First-principles data

| Compound | Space group | Case | Theory | Remark | E_form [eV/atom] | experiment |
|---|---|---|---|---|---|---|
| α-gallium(II) telluride | - | 2D sheet, number of layers: 1 | PET-MAD-S 1.6 (machine-learned potential) | doubtful: it includes the strain energy of another functional's geometry | -0.44 | - |
| SnMg2GeO4 | Pm | - | PW91 | doubtful: it includes the strain energy of another functional's geometry | -1.80 | - |
| HfTi3S2O6 | C2/m | - | PBE | - | -2.49 | - |
| In6AsSb5 | P3m1 | - | LDA | doubtful: it includes the strain energy of another functional's geometry | -0.08 | - |
| intermetallic Mo3W3CoIr | R3 | - | PET-OMat-S (machine-learned potential) | - | 0.03 | - |
| Pt2GeSi | Pmn2_1 | - | PET-OMat-S (machine-learned potential) | - | -0.56 | - |
| silver aluminum gallium oxide Ag4AlGa3O8 | R-3m | - | SevenNet-l3i5 (machine-learned potential) | - | -1.41 | - |
| Au2PbP2 | Cmcm | - | PBE | - | -0.15 | - |
| lanthanum yttrium tantalum oxide LaYTa2O8 | P2 | - | WC | doubtful: it includes the strain energy of another functional's geometry | -3.29 | - |
| gold rhenium oxide AuReO4 | I4_1/a | - | LDA | doubtful: it includes the strain energy of another functional's geometry | -1.25 | - |
| TaSiC2 | P3m1 | - | MS2 | - | 0.19 | - |
| AlGaSbAs | Pm | - | PBE | - | -0.26 | - |
| beta-InSe | P63/mmc | - | optB86b-vdW | doubtful: it includes the strain energy of another functional's geometry | -0.48 | InSe (phase not stated): formation enthalpy = -118 kJ/mol (298.15 K) |
| TiC2O6 | C222 | - | PBE | - | -1.51 | - |
| In4SbAs3 | P-43m | - | LDA | doubtful: it includes the strain energy of another functional's geometry | -0.13 | - |
| TiGe3N4O2 | P1 | - | PBEsol | - | -0.89 | - |
| lanthanum scandium aluminum oxide La2ScAlO6 | R-3 | - | PBEsol | - | -3.50 | - |
| Ga2AlSb3 | P3m1 | - | PET-MAD-S 1.6 (machine-learned potential) | - | -0.24 | - |
| Ga7As4Sb3 | R3 | - | PBEsol | doubtful: it includes the strain energy of another functional's geometry | -0.20 | - |
| Ga2AlN2P | Cm | - | r2SCAN | - | -0.57 | - |
| lithium gallium aluminum germanide Li2Ga2AlGe | P1 | - | PBE | doubtful: it includes the strain energy of another functional's geometry | -0.21 | - |
| Hf2VC3 | P2/m | - | r2SCAN | - | -0.86 | - |
| CsAuIBr2 | Fmmm | - | PBEsol | doubtful | -1.08 | - |
| mercury lead sulfide Hg3PbS4 | Pm-3m | - | PET-OMat-S (machine-learned potential) | - | -0.08 | - |
| InH3O3 | P6_3/m | - | PBEsol | - | -1.23 | InH3O3 (Im-3): formation enthalpy = -895 kJ/mol (298 K) |
| sodium indium selenide NaInSe2 | R-3m | - | MACE-MPA-0 (machine-learned potential) | - | -0.82 | - |
| C11b CuHf2 | - | - | PBEsol | doubtful: it includes the strain energy of another functional's geometry | -0.15 | - |
| lithium indium telluride (LiInTe2) | P3m1 | - | PBE+D3(BJ) | doubtful: it includes the strain energy of another functional's geometry | -0.51 | - |
| Co3Au | Pm-3m | - | PBE | doubtful: it includes the strain energy of another functional's geometry | 0.19 | - |
| lithium tantalum niobium oxide Li2TaNbO6 | R3 | - | SCAN | doubtful: it includes the strain energy of another functional's geometry | -2.94 | - |
| β-lithium gallium oxide | - | - | PBEsol | - | -2.08 | - |
| Y4O3S3 | Pm | - | PBEsol | - | -2.87 | - |